According to r²SCAN, a tin substitutional on indium in tetragonal Ag2AuIn (space group I-4m2) (site fraction 1/8) has a ΔE_sub of 0.4 eV.
According to TM, orthorhombic AlAuGaMnRh2Ti2 (space group I212121) has a calculated E_gap of 0.0 eV.
According to r²SCAN, the (0001) surface of hexagonal molybdenum digermanide (MoGe2) (space group P6222) (t_film = 6.7 Å) has a work function φ of 4.3 eV.
According to GGA-PBEsol, a (11-20)-oriented rhombohedral Br2CaHg surface (space group R-3m) (t_film = 6.2 Å) has a valence band maximum below the vacuum level of 5.4 eV.
At the AM05 level, neutral antisite cobalt on the copper sublattice (next to 10 Co and 2 Cu) in orthorhombic Co5Cu2Ni (space group Pmm2) (32-atom simulation cell, with respect to the elemental phases) (remark: doubtful: it includes the strain energy of another functional's geometry) shows a ΔEf of -0.4 eV.
At the HISS level, a (11-20)-oriented trigonal Cd2S2SeSn surface (space group P3m1) (t_film = 9.9 Å) shows a calculated Eg^dir of 1.383 eV.
According to rVV10, a titanium substitutional on aluminum in chalcopyrite silver aluminium telluride (25% Ti doping) has a total magnetic moment per cell of 1 μ_B and a maximum local spin moment of 0.859 μ_B.
According to SCAN+rVV10, a (0001)-oriented hexagonal AgAl surface (space group P63/m) (t_film = 9.4 Å) has a work function φ of 4.4 eV.
According to r²SCAN, a neutral zinc vacancy defect (site 1 of 4) in trigonal HgMg3Te8Zn4 (space group P3m1) (supercell size: 48 atoms) has an average outward displacement of the defect's nearest neighbors of -0.014 Å and a maximum change in position of a host atom of 0.147 Å.
At the r²SCAN level, neutral antisite cobalt on the aluminum sublattice in tetragonal AlCo2Zr2 (space group P4/mbm) (supercell size: 30 atoms) shows an average DOS within approximately ±0.4 eV of the Fermi level of 0.728 states/eV per atom, a spin polarisation near the Fermi level of -11.35 %, a total magnetic moment per cell of 9.335 μ_B and a maximum local spin moment of 1.617 μ_B.
According to r²SCAN, a neutral magnesium vacancy defect (site 6 of 6) in anhydrous phase B-type Ge5Mg14O24 (supercell size: 86 atoms) has an average outward displacement of the defect's nearest neighbors of 0.141 Å and a maximum change in position of a host atom of 0.259 Å.
At the PET-MAD-S 1.6 (machine-learned potential) level, Sr3Zn3Cd2InGa6 (space group C2) shows a GH of 33.24 GPa, a Hill Young's modulus EH of 82.29 GPa, a max. Γ phonon freq. (computed cell) of 214.8 cm⁻¹, an E_mix (ref. SrZnInGa2 and SrZnCdGa2, both Imm2) of -1.817 meV/atom, a Poisson's ratio from the Hill-averaged bulk and shear moduli of 0.238 and a vL (polycrystal) of 3.953 km s⁻¹.